Nb monomer on Cu(110)
functional: transition-state theory on PBEsol with r2SCAN+rVV10's prefactor
remark: the same calculation in r2SCAN+rVV10 missed its lab check on barriers; the adatom is metastable, as it's lower once it enters or rearranges the surface; functionals disagree on its spin
hop frequency per pathway in the easiest direction at 25 °C: 1.3e+10 s⁻¹
hop frequency per pathway in the easiest direction at 100 °C: 3.6e+10 s⁻¹

bare tetragonal SrTiO3(001), SrO-ended, recoil ejection of Sr from the surface, single trajectory, Sr bonded to 8 O atoms of the slab and 0.19 Å lower than the highest atom, given 11.77 eV of kinetic energy along the outward normal, 1.21 nm² supercell, T = 0 K
functional: r2SCAN molecular dynamics
outward normal displacement of Sr at t = 10.14 fs: 0.51 Å
outward normal displacement of Sr at t = 21.35 fs: 1.05 Å
outward normal displacement of Sr at t = 33.5 fs: 1.58 Å
outward normal displacement of Sr at t = 44.71 fs: 2.03 Å
outward normal displacement of Sr at t = 60.47 fs: 2.56 Å
outward normal displacement of Sr at t = 78.47 fs: 3.03 Å

MgO [Fm-3m], Sc on Mg's site next to a vacancy of Mg, charge 0, spin 1/2, about Cs symmetry, nucleus: O with 6 Mg at 2.08 to 2.14 Å, 2.93 Å from the atom with the most spin
functional: DD-PBE0 on HSE06 geometries
remark: HSE06, which gave the structure, may spread the hole too far
isotropic ¹⁷O HFCC: -2.89 MHz
electron–nuclear dipolar coupling constant T for ¹⁷O (A∥ = A_iso + 2T): -4.57 MHz
eQV_zz/h at the ¹⁷O nucleus: -0.70 MHz
Voronoi spin population of the atom: 0.024 electrons

decomposition of surface-bound SiI3N(CH3)2 to surface-bound SiI2N(CH3)2 and I on Si-terminated ZrSi2(021) (c < a < b)
functional: rev-vdW-DF2
Si–I distance in the transition state, breaking bond: 2.69 Å
TS imaginary mode frequency with a frozen slab (absolute value): 25 cm⁻¹
net Bader charge of the adsorbate at the transition state: -0.25 e
zero-point energy contribution to the forward activation barrier: -0.01 eV

SiH4* + Cl* → SiH3* + HCl* on Mo3Si(110) (Si termination, precovered with 8.9 Cl per nm²), surface cell area 1.35 nm²
functional: harmonic transition-state theory on r2SCAN+rVV10//rev-vdW-DF2
remark: the same calculation in rev-vdW-DF2 missed its lab check on clean surfaces' barriers; the layer rearranges into a higher form than its reference, and a lower one may exist
log10 of the forward rate constant in s⁻¹ at 200 °C, per site at unit coverages: -12.6
log10 of the forward rate constant in s⁻¹ at 300 °C, per site at unit coverages: -8.6
log10 of the forward rate constant in s⁻¹ at 400 °C, per site at unit coverages: -5.8
base-10 logarithm of the per-site reverse rate constant in s⁻¹ at 300 °C and unit coverages: -3.9

reaction Ru(C2H5)Cp(CO)2* → Ru(cyclo[CCHCHCHCH])(C2H5)(CO)2* + H* on Ru(10-15) precovered with 4.1 C2H5 per nm², surface cell area 1.69 nm²
functional: harmonic transition-state theory on rev-vdW-DF2
remark: this method missed its lab check on clean surfaces' barriers; the barrier may be far too high, as the path may not begin at the reactant's lowest pose; any barrier to entering the layer is left out; may be too fast, as any rise to the separated fragments isn't counted
log10 of the reactive uptake coefficient at 300 °C, excluding site blocking by the layer: 0.0

single Co adatom on the Al(111) surface whose outermost layer is one-quarter Cu
functional: r2SCAN+rVV10
remark: not checked against measurements; a lower site may have been missed; the adatom is metastable, as it's lower once it enters or rearranges the surface; functionals disagree on its spin; the added element's arrangement is assumed
surface exchange barrier: 0.081 eV

hydroxylated α-cristobalite SiO2(101) (single silanols, 4.9 OH/nm²), reaction O-GaEt2* + N2O → O-GaEt(OEt)* + N2 (oxidant's insertion; following O-H* + GaEt3 → O-GaEt2* + C2H6; the grafted Ga is bonded to one O and one OH of the surface), 1.63 nm² supercell
functional: transition-state theory on r2SCAN+rVV10
remark: not checked against measurements
common logarithm of the reaction rate in s⁻¹ per open site under 1 Torr of reactant gas at 100 °C: -17.8
common logarithm of the reaction rate in s⁻¹ per open site under 1 Torr of reactant gas at 200 °C: -13.3
common logarithm of the reaction rate in s⁻¹ per open site under 1 Torr of reactant gas at 300 °C: -10.3
common logarithm of the reaction rate in s⁻¹ per open site under 1 Torr of reactant gas at 400 °C: -8.2
log10 of the first-order rate constant in s⁻¹ for barrier crossing from the adsorbed state at 100 °C: -11.2
log10 of the first-order rate constant in s⁻¹ for barrier crossing from the adsorbed state at 200 °C: -6.2

Ge(100)-2×1 with each dimer capped by one OH and one H and all OH aligned along one side of the row, etch step (*Ge)2(*GeH)Ge(OH) + HCl(g) → (*Ge)(*GeH)GeCl(OH) + *GeH (HCl breaking the Ge-Ge back bond), Ge centre, initial d(Ge–O) = 1.80 Å, d(Ge–Ge) = 2.44, 2.45, 2.52 Å, breaking the bond initially 2.45 Å long, 1.28 nm² cell
functional: r2SCAN+rVV10
remark: a proton is already shared or passed in the adsorbed state
ΔZPE_ads (before reaction): 0.17 eV

Ni (nickel) [Fm-3m], self-supporting film (orientation (110), thickness 1.84 nm), 15 atomic layers thick, [1-10] transport direction, T = 300 K
functional: r2SCAN on rescaled PBEsol geometries
remark: not checked against measurements
ballistic conductance per unit width: 36.4 G₀/nm
area-normalized ballistic conductance: 1.53 ×10¹⁵ S/m²
area-normalized ballistic conductance relative to bulk: 0.901
σ/σ_bulk (same constant τ): 0.885
percentage of ballistic conductance carried by majority-spin electrons: 38 %

InGaZnO4 (amorphous, low density, 5.24 g/cm³), Zn atom (neighbours O at 1.86 and 1.97 Å; H at 1.57 Å; nearest metal Ga at 2.99 Å; 1.57 Å from the defect) at an O vacancy with one H 3.7 Å away (charge -1; as H on metal; the missing O was bonded to 1 In and 2 Zn; the metals nearest to the vacant site are In at 1.7 Å, Zn at 1.8 Å, Zn at 1.9 Å, Zn at 2.5 Å and Zn at 3.2 Å)
functional: LAK ΔSCF on r2SCAN geometries
remark: not checked against measurements; a learned potential made the glass; metals trap two of the electrons, and in HSE06 such forms are almost never as stable as charge +1; without the cell's charged background, about 0.2 eV higher per unit of positive charge
Zn 2p binding energy relative to the average for zinc in the defect-free film: 0.54 eV

gas-phase ligand exchange via proton transfer In(CH3)3 + HN(CH3)2 → In(N(CH3)2)(CH3)2 + CH4
functional: r2SCAN-D4//ωB97X-D3(BJ)
remark: the same calculation in ωB97M-V missed its lab check on activation energies
H(TS) − H(separated reactants) at 298 K on the singlet (S = 0) surface: 38.7 kJ/mol